Simulation summary

amorphous oxide of In and Zn in the atomic ratio 2:1, O atom (bonded to 3 In and 1 Zn; 3.39 Å from the defect) at interstitial H (charge +1; as a hydroxyl; nearest metals Zn at 2.7 Å, In at 2.7 Å, In at 2.9 Å, Zn at 3.0 Å and In at 3.2 Å)
functional: DFT-r2SCAN
remark: such values missed their lab check; a learned potential made the glass
¹⁷O quadrupole coupling constant (C_Q): -1.43 MHz
asymmetry parameter η of the electric field gradient tensor: 0.59